crystal & space group & case & theory & remark & result \\
\hline
V$_{2}$Sn intermetallic & I4/mmm & - & PET-OMAD-S (machine-learned potential) & - & G$_{Hill}$ 68.15 GPa; VRH-averaged elastic modulus E 177.7 GPa; C11 218.6 GPa; C12 138.1 GPa; C13 97.41 GPa; C33 252.3 GPa \\
BeS & P-3m1 & on the lattice of BeSe & r2SCAN+D3(BJ) & - & lowest optical-branch frequency at the BZ center (negative for an imaginary mode) 169.6 1/cm \\
ordered Cs$_{0.5}$K$_{0.5}$HI$_{2}$ & I422 & - & r²SCAN & - & D$_{calc}$ 3.583 g/cm3; ⟨d$_{NN}$⟩ 2.400 angstrom; length of lattice vector a 8.252 angstrom; unit-cell edge length c 9.280 angstrom; average K-site bond length (8 nearest neighbors) 3.860 angstrom \\
Au$_{2}$ZnSnSeTe$_{3}$ & Cm & - & PET-OMAD-S (machine-learned potential) & - & E$_{f}$ -0.1 eV per atom \\
Sr$_{2}$Ru intermetallic & Fm-3m & - & HSE06 & - & frequency of the highest optical mode at Γ in the computed cell 150.4 1/cm \\
Ba$_{2}$CaB$_{2}$Se$_{4}$S$_{2}$ & P-1 & - & HLE16 & - & calculated min. direct gap 2.688 eV \\
silver copper indium telluride (AgCuIn$_{2}$Te$_{4}$) & I-42m & +2% biaxial strain parallel to (001) & PBEsol & without LO-TO splitting & highest optical phonon frequency at Γ 170 1/cm \\
sodium copper oxide (NaCu$_{3}$O$_{2}$) & P2 & - & HSE06 & - & electron effective mass m* 1.11 m_0 \\
ZrSi$_{2}$CGe$_{2}$ & Imm2 & - & PET-OMat-S (machine-learned potential) & without LO-TO splitting & highest optical phonon frequency at Γ 721 1/cm \\
Pd5Sn & C2/m & - & HSE06 & - & average volume per atom 16 Å³/atom \\
silicon phosphide & C2/m & +3% uniaxial deformation along [010], cell otherwise fixed & r2SCAN+D3(BJ) & - & elastic strain energy 9.602 meV per atom; uniaxial stress (+ tensile, − compressive) 4.868 GPa \\
Pd$_{5}$Ag$_{3}$ intermetallic & Cmmm & +1.6% uniaxial strain parallel to [010] & SCAN & - & DOS near E$_{F}$ (about ±0.2 eV) 0.751 states/eV per atom \\
MgLa$_{3}$Y$_{2}$ intermetallic & P4/mmm & - & vdW-DF2 & - & average volume per atom 36 Å³/atom \\
Ti$_{3}$Cu$_{2}$ intermetallic & I4/mmm & at 4 GPa & MACE-MPA-0 (machine-learned potential) & without LO-TO splitting & highest optical phonon frequency at Γ 264 1/cm \\
Al5P2As2Sb & R3m & - & PET-OMAD-S (machine-learned potential) & - & average volume per atom 23 Å³/atom \\
vanadium lead chloride (VPb$_{2}$Cl$_{6}$) & C2/m & - & HSE06 & - & calculated E$_{g}$ 2.6 eV \\